{"formula": "tetragonal TaMo", "sg": "I4/mmm", "case": "(110)-oriented surface, d_slab = 4.8 Å", "xc": "DFT (PBEsol)", "work function [eV]": 3.8}
{"formula": "Be2Re", "sg": "P63/mmc", "case": "(10-10) surface, 7.5 Å film", "xc": "PBEsol+SOC", "work function [eV]": 4.7}